Calculated properties

Within r²SCAN+rVV10, vanadium (V, which isn't a vacancy) on In's site in zinc-blende InP [F-43m] is found to have a distance from the V atom to its nearest neighbour, P (charge +1) of 2.35 Å, a displacement of the V atom from the lattice site (charge +1) of 0.06 Å, a distance from the V atom to its nearest neighbour, P (charge 0) of 2.40 Å and a displacement of the V atom from the lattice site (charge 0) of 0.07 Å.
Within r²SCAN, vanadium on the gallium site in GaP is found to have a distance from the V atom to its nearest neighbour, P (charge 0) of 2.37 Å, a displacement of the V atom from the lattice site (charge 0) of 0.06 Å, a distance from the V atom to its nearest neighbour, P (charge -1) of 2.38 Å and a displacement of the V atom from the lattice site (charge -1) of 0.09 Å.